Compound & Case & Method & Remark & Result \\
\hline
monoclinic HfO2 & hydrogen in an interstitial position adjacent to lanthanum replacing hafnium, C1-symmetric defect with net charge 0 & r2SCAN & - & bond length r(H–O) in the defect centre 0.977 Å; H···O distance from the defect H atom to the nearest acceptor it points toward 1.887 Å; net integrated spin magnetization 0 μ_B \\
(101) surface of α-cristobalite SiO2 with 4.9 NH2 groups per nm² & those unreacted N-H bonds that were held in place (2 per cell) around the step N-H* + HfCl4 → N-HfCl3* + HCl, 1.6 nm² supercell & finite-field PBEsol & not checked against measurements; one of several forms of this termination; the product may have lower forms; each bond is taken as a local mode & combined infrared band strength of their stretches following the step, for polarisation normal to the surface 11 km/mol \\